Relaxed structures from a DFT study of Ir(C2H4)2(acac) adsorbed on Ir(111) precovered with 11.2 Al per nm²

They can include metastable forms and reference structures, such as a clean host or a free molecule. Learned potentials proposed many of the starting structures, and made any amorphous part.

A slab (Al18Ir150), relaxed in rev-vdW-DF2 with the first 100 atoms held:
168
Lattice="13.643 0 0 -6.8215 11.8152 0 0 0 30" pbc="T T F"
Ir 1.364 0.788 6
Ir 4.093 0.788 6
Ir 6.821 0.788 6
Ir 9.55 0.788 6
Ir 12.279 0.788 6
Ir 0 3.151 6
Ir 2.729 3.151 6
Ir 5.457 3.151 6
Ir 8.186 3.151 6
Ir 10.914 3.151 6
Ir -1.364 5.514 6
Ir 1.364 5.514 6
Ir 4.093 5.514 6
Ir 6.822 5.514 6
Ir 9.55 5.514 6
Ir -2.729 7.877 6
Ir 0 7.877 6
Ir 2.729 7.877 6
Ir 5.457 7.877 6
Ir 8.186 7.877 6
Ir -4.093 10.24 6
Ir -1.364 10.24 6
Ir 1.364 10.24 6
Ir 4.093 10.24 6
Ir 6.822 10.24 6
Ir 0 0 8.228
Ir 2.729 0 8.228
Ir 5.457 0 8.228
Ir 8.186 0 8.228
Ir 10.914 0 8.228
Ir -1.364 2.363 8.228
Ir 1.364 2.363 8.228
Ir 4.093 2.363 8.228
Ir 6.822 2.363 8.228
Ir 9.55 2.363 8.228
Ir -2.729 4.726 8.228
Ir 0 4.726 8.228
Ir 2.729 4.726 8.228
Ir 5.457 4.726 8.228
Ir 8.186 4.726 8.228
Ir -4.093 7.089 8.228
Ir -1.364 7.089 8.228
Ir 1.364 7.089 8.228
Ir 4.093 7.089 8.228
Ir 6.821 7.089 8.228
Ir -5.457 9.452 8.228
Ir -2.729 9.452 8.228
Ir 0 9.452 8.228
Ir 2.729 9.452 8.228
Ir 5.457 9.452 8.228
Ir 0 1.575 10.456
Ir 2.729 1.575 10.456
Ir 5.457 1.575 10.456
Ir 8.186 1.575 10.456
Ir 10.914 1.575 10.456
Ir -1.364 3.938 10.456
Ir 1.364 3.938 10.456
Ir 4.093 3.938 10.456
Ir 6.822 3.938 10.456
Ir 9.55 3.938 10.456
Ir -2.729 6.301 10.456
Ir 0 6.301 10.456
Ir 2.729 6.301 10.456
Ir 5.457 6.301 10.456
Ir 8.186 6.301 10.456
Ir -4.093 8.665 10.456
Ir -1.364 8.665 10.456
Ir 1.364 8.665 10.456
Ir 4.093 8.665 10.456
Ir 6.821 8.665 10.456
Ir -5.457 11.027 10.456
Ir -2.729 11.027 10.456
Ir 0 11.027 10.456
Ir 2.729 11.027 10.456
Ir 5.457 11.027 10.456
Ir 1.364 0.788 12.684
Ir 4.093 0.788 12.684
Ir 6.821 0.788 12.684
Ir 9.55 0.788 12.684
Ir 12.279 0.788 12.684
Ir 0 3.151 12.684
Ir 2.729 3.151 12.684
Ir 5.457 3.151 12.684
Ir 8.186 3.151 12.684
Ir 10.914 3.151 12.684
Ir -1.364 5.514 12.684
Ir 1.364 5.514 12.684
Ir 4.093 5.514 12.684
Ir 6.822 5.514 12.684
Ir 9.55 5.514 12.684
Ir -2.729 7.877 12.684
Ir 0 7.877 12.684
Ir 2.729 7.877 12.684
Ir 5.457 7.877 12.684
Ir 8.186 7.877 12.684
Ir -4.093 10.24 12.684
Ir -1.364 10.24 12.684
Ir 1.364 10.24 12.684
Ir 4.093 10.24 12.684
Ir 6.822 10.24 12.684
Ir 0.009 0.006 14.882
Ir 2.728 -0.001 14.905
Ir -1.364 2.362 14.875
Ir 1.369 2.361 14.897
Ir 4.095 2.362 14.908
Ir 6.824 2.364 14.88
Ir 9.548 2.356 14.921
Ir -2.724 4.726 14.915
Ir 0.008 4.728 14.88
Ir 2.736 4.722 14.913
Ir 5.453 4.725 14.878
Ir 8.19 4.726 14.891
Ir -1.355 7.09 14.884
Ir 1.372 7.093 14.902
Ir 4.09 7.085 14.896
Ir 6.818 7.095 14.903
Ir 9.547 7.083 14.889
Ir 2.728 9.448 14.9
Ir 5.452 9.448 14.911
Ir -5.456 9.452 14.88
Ir -2.718 9.454 14.884
Ir 0.002 9.453 14.912
Ir -1.362 11.812 14.907
Ir 1.367 11.81 14.893
Ir 4.088 11.807 14.91
Ir -0.033 1.584 17.14
Ir 5.476 1.581 17.128
Ir 10.92 1.584 17.135
Ir -1.351 3.935 17.136
Ir 1.346 3.943 17.122
Ir 6.832 3.938 17.098
Ir -2.719 6.309 17.142
Ir -0.017 6.291 17.111
Ir 5.454 6.314 17.114
Ir 8.2 6.312 17.144
Ir -1.376 8.644 17.132
Ir -4.109 8.658 17.098
Ir -5.478 11.007 17.13
Ir 5.454 11.028 17.122
Ir 2.722 1.574 17.171
Ir 8.172 1.571 17.161
Ir 4.114 3.954 17.224
Ir 9.537 3.95 17.212
Ir 2.728 6.315 17.172
Ir 1.374 8.67 17.179
Ir 4.092 8.666 17.177
Ir 6.829 8.658 17.16
Ir -2.739 11.011 17.175
Ir 0.022 11.038 17.154
Ir 2.73 11.026 17.174
Al 6.711 11.766 19.137
Al 5.564 0.047 19.173
Al 9.527 0.782 19.187
Al 4.164 2.348 19.2
Al 1.208 2.428 19.158
Al 7.997 3.13 19.191
Al 11.057 3.093 19.181
Al 2.662 4.748 19.199
Al 5.729 4.882 19.168
Al -1.271 5.567 19.152
Al 9.571 5.611 19.202
Al 1.287 7.068 19.173
Al 5.44 7.771 19.189
Al 8.237 8.009 19.185
Al -2.782 9.217 19.155
Al 0.011 9.458 19.171
Al 4.175 10.258 19.189
Al -4.168 11.721 19.181
